Calculated properties

CrMo5Si2 (chromium molybdenum silicide) (space group No. 115) | r²SCAN (remark: doubtful: it includes the strain energy of another functional's geometry) | energy of mixing from Cr3Si and Mo3Si in the Pm-3n structure 36.88 meV/atom